{"formula": "TaS2 (tantalum disulfide)", "sg": "R-3m", "case": "O substituting for S (O_{S}) (site 1 of 2), substitution level 1/16", "xc": "SevenNet-l3i5 (machine-learned potential)", "remark": "doubtful: it includes the strain energy of another functional's geometry", "energy of substitution [eV]": -1.59}
{"formula": "As1 In3 S1 Se2", "sg": "Pmn21", "case": "Si substituting for As (Si_{As}), substitution level 1/4", "xc": "r²SCAN+SOC", "remark": "doubtful: it includes the strain energy of another functional's geometry", "energy of substitution [eV]": 1.68}
{"formula": "Mn3Pd4Zn", "sg": "I4/mmm", "case": "In substituting for Zn, 1 in 4", "xc": "optPBE-vdW", "remark": "doubtful: it includes the strain energy of another functional's geometry", "energy of substitution [eV]": 0.25}
{"formula": "Sn3 Zr5", "sg": "P63/mcm", "case": "Sb substituting for Sn (Sb_{Sn}), substitution level 1/12", "xc": "hybrid DFT (HSE06)", "remark": "doubtful: it includes the strain energy of another functional's geometry", "energy of substitution [eV]": -0.51}
{"formula": "A15 Cr3Ir", "case": "bismuth dopant on an iridium site, sublattice concentration 1/8", "xc": "DFT (PBEsol)", "energy of substitution [eV]": 2.72}
{"formula": "Si1 Ta1 W1", "sg": "Pnma", "case": "Nb substituting for Ta (Nb_{Ta}), substitution level 1/8", "xc": "DFT (PBEsol)", "energy of substitution [eV]": -0.16}
{"formula": "CsRbMgSn", "sg": "Amm2", "case": "Sb substituting for Sn (site 1 of 2), 1 in 8", "xc": "DFT (LDA)", "remark": "doubtful: it includes the strain energy of another functional's geometry", "energy of substitution [eV]": -0.77}
{"formula": "Ta2NiAl3", "sg": "R-3m", "case": "In substituting for Al, 1 in 12", "xc": "optB88-vdW", "remark": "doubtful: it includes the strain energy of another functional's geometry", "energy of substitution [eV]": 1.72}
{"formula": "Ti6PdSn", "sg": "Pm-3", "case": "Zr substituting for Ti, 1 in 24", "xc": "DFT (r2SCAN)", "energy of substitution [eV]": 0.16}
{"formula": "Ga3Al5N7P", "sg": "P3m1", "case": "Sc substituting for Al (site 1 of 5), 1 in 15", "xc": "SevenNet-0 (machine-learned potential)", "energy of substitution [eV]": -0.28}
{"formula": "Bi3SbSe3", "sg": "P21/m", "case": "As substituting for Bi (next to 1 Sb and 5 Se), 1 in 12", "xc": "vdW-DF2", "remark": "doubtful: it includes the strain energy of another functional's geometry", "energy of substitution [eV]": 0.45}
{"formula": "Ag3 Cu2", "sg": "P4mm", "case": "Pt substituting for Cu (Pt_{Cu}) (site 4 of 4), substitution level 1/16", "xc": "DFT (r2SCAN)", "energy of substitution [eV]": -0.73}
{"formula": "Ag2 Al3 Cu1 W2", "sg": "P4mm", "case": "vanadium substituting for W (next to 4 Ag, 4 Al and 4 Cu), substitution level 1/8", "xc": "PET-OMat-S (machine-learned potential)", "energy of substitution [eV]": -0.87}
{"formula": "In3Ga5N8", "sg": "Cm", "case": "Zn substituting for In (site 2 of 3), 1 in 6", "xc": "r²SCAN+D3(BJ)", "energy of substitution [eV]": 1.30}
{"formula": "ordered Hf0.375Zr0.5Ti0.125N", "sg": "R-3m", "case": "Se substituting for N (Se_{N}) (next to 3 Hf and 3 Zr), substitution level 1/16", "xc": "SevenNet-l3i5 (machine-learned potential)", "energy of substitution [eV]": 4.24}
{"formula": "Ge2 Li4 N6 Sr3", "sg": "C2/m", "case": "C substituting for N (C_{N}) (5-fold site), substitution level 1/18", "xc": "vdW-DF", "remark": "doubtful: it includes the strain energy of another functional's geometry", "energy of substitution [eV]": 2.87}